Computed values

LiSbTe2 [R-3m]
functional: an optimally tuned hybrid (PBE-based)
tuned amount of Fock exchange in the short range: 20.4 %
Wannier function spread (tuning orbital): 4.89 Å²

TlCu3S2 [C2/m]
functional: r²SCAN, of the electrons alone, at long wavelengths
refractive index: 3.388
linear birefringence: 0.215

SrPbMgS4 [I-4]
functional: r2SCAN
volume: 26.7 A^3/atom

BaRh4Sb12 [Im-3]
functional: PBEsol, at 300 K with vibrations
finite-temperature volume V at 300 K (DFT-PBEsol, vibrations included): 24.15 A^3/atom

InAlO3 [P63/mmc]
functional: r2SCAN
average electron effective mass: 0.30 m_e

PbLa2S4 [Cc]
functional: r²SCAN, of the electrons alone, at long wavelengths
linear birefringence: 0.052
refractive index: 2.931

ZrTi2S6 [C2/m]
functional: HSE06
calculated direct band gap: 1.15 eV

SrTiTeO6 [P312]
functional: r2SCAN
enthalpy of formation: -2.46 eV/atom

NaCaPt2P2 [P-6m2]
functional: r²SCAN+rVV10
enthalpy of formation: -0.90 eV/atom

Sc2AsSe [R-3m]
functional: phonons alone in r²SCAN, at 300 K
electron λ_mfp (300 K, r2SCAN): 8.1 nm

LiNiGa2 [Fm-3m]
functional: PBE
enthalpy of formation: -0.38 eV/atom

Cs3Pb2F7 [C2/c]
functional: r2SCAN
enthalpy of formation: -2.73 eV/atom

NbW3Te6Se2 [Pmm2]
functional: r²SCAN+rVV10, from the optical spectrum
intraband plasma energy ħω_p: 1.44 eV

Ba3ZrTi2O9 [Cm]
functional: r²SCAN+rVV10
density ρ: 6.18 g/cm3
energy above the lowest-energy combination of other phases: 3 meV per atom
energy of cohesion: 6.75 eV/atom

barium squarate (BaC4O4) [I4/mcm]
functional: r2SCAN
electronic dielectric permittivity ε_el (r2SCAN meta-GGA): 3.12

L10 TiGa [P4/mmm]
functional: isotropic Eliashberg theory in PBEsol
isotropic Eliashberg T_c: 0.1 K

CaAl2Se4 [Cccm]
functional: r2SCAN
volume: 25.4 A^3/atom

Hf2Cu [I4/mcm]
functional: r²SCAN+rVV10
density ρ: 12.84 g/cm3
energy above the lowest-energy combination of other phases: 62 meV per atom
energy of cohesion: 5.93 eV/atom
DOS at the Fermi level: 1.18 per eV per atom

YAg [Cmcm]
functional: r²SCAN+rVV10
maximum plasma energy ħω_p: 3.71 eV
plasma frequency anisotropy ω_p,max/ω_p,mid: 1.0

magnesium bromide (MgBr2) [P-3m1]
functional: r²SCAN+rVV10
net magnetization: 0.00 μB/atom

hexagonal lithium zinc antimonide [P63mc]
functional: r²SCAN with spin-orbit coupling
linear spin-splitting coefficient at the conduction band minimum (r2SCAN): 0.40 eV Å
linear spin-splitting coefficient at the valence band maximum (r2SCAN): 0.82 eV Å
valence-band-edge valley splitting calculated with r²SCAN: 0.000 meV

Li2Mg5Hf10N16 [R-3m]
functional: r2SCAN
density ρ: 9.72 g/cm3
energy above the lowest-energy combination of other phases: 33 meV per atom
energy of cohesion: 6.27 eV/atom
DOS at the Fermi level: 0.12 per eV per atom

ThRh3Ga2 [P6/mmm]
functional: r²SCAN+rVV10
free-carrier plasma frequency along the direction where it is highest: 6.97 eV
range of the plasma energy ħω_p over all directions (highest minus lowest): 3.93 eV

FeB-type zirconium monogermanide
functional: r2SCAN
net magnetization: 0.00 μB/atom